First-principles data

Q: What does BEEF-vdW give for the InAu3Sb2 (100) surface [I4/mmm] (5.9 Å slab) (remark: doubtful: it includes the strain energy of another functional's geometry)?
A: The surface energy is 0.50 J/m2.

Task: estimate the PBEsol result for a Co_Fe center (site 4 of 4) in Ni3Pd2PtFe4 [P4mm] (25% Co doping).
Answer: density of states within about 0.4 eV of the Fermi level 0.975 states/eV per atom, spin polarisation near the Fermi level -49.13 %, net spin moment of the cell 12.8 μB and largest spin moment on one atom 2.813 μB

Q: What does MACE-MPA-0 (machine-learned potential) give for Rb3As2 [C2/c]?
A: The volume is 38.9 Å³/atom.

Task: estimate the SevenNet-l3i5 (machine-learned potential) result for Mg2Zn3Se4Te [R3m].
Answer: volume 26.2 Å³/atom

Q: What does PBEsol give for In2Sr3As4 [C2/m]?
A: The volume is 29.5 Å³/atom.

Q: What does optB86b-vdW give for an In_Sn center (next to 6 S) in ordered SnS1.2Se0.8 [Cm] (on 1 of 10 sublattice sites) (remark: doubtful: it includes the strain energy of another functional's geometry)?
A: The substitution energy is 0.60 eV.

Q: What does PET-OMat-S (machine-learned potential) give for CuPdLa2Ge2 [P-6m2]?
A: The shear modulus (Hill average) is 25.71 GPa, the Young's modulus (Hill average) is 69.28 GPa, the elastic constant C11 is 127.2 GPa, the elastic constant C12 is 73.64 GPa, the elastic constant C13 is 56.67 GPa and the elastic constant C33 is 80.82 GPa.

Q: What does HSE12s give for the (001) surface of Ag4SiO4 [P42/n] (9.3 Å film)?
A: The theoretical smallest direct gap is 1.536 eV.